DFT results

| Crystal | Space group | Case | Functional | Formation energy from the elements [eV per atom] | expt. |
|---|---|---|---|---|---|
| PdPt2Cu | P4/mmm | - | r²SCAN | -0.1 | - |
| Rb2CuAuI6 | C2/m | - | HSEsol | -0.8 | - |
| TlFeMo2O8 | P-3m1 | - | r2SCAN+U | -1.8 | - |
| MnSiB | Cmcm | no spin | PBE | -0.1 | - |
| V4C3H2 | R-3m | - | r²SCAN | -0.5 | - |
| LuAl(BO3)2 | C2 | - | r²SCAN | -3.1 | - |
| VMnBe4 | F-43m | no spin | r²SCAN | -0.3 | - |
| BaZn2P2 | I4/mmm | - | HSE06 | -0.8 | - |
| NiMnO(PO4) | C2/c | - | HSE06 | -2.1 | - |
| SnS2O7 | Cc | - | PBE | -1.3 | - |
| cadmium(II) sulfate (CdSO4) | I-42m | - | r²SCAN | -1.5 | CdSO4 (Pmn21): formation enthalpy = -222.22 kcal/mol (291 K) |
| K2AgH3 | Cmce | - | r²SCAN | -0.2 | - |
| MnNiP | P4/nmm | - | r2SCAN+rVV10 | -0.6 | - |
| NaVWSbO8 | P2 | - | r2SCAN+U | -2.0 | - |
| ZrICl2 | Amm2 | - | r2SCAN+rVV10 | -1.8 | - |
| CaBe2As2 | P-3m1 | - | PBE | -0.6 | - |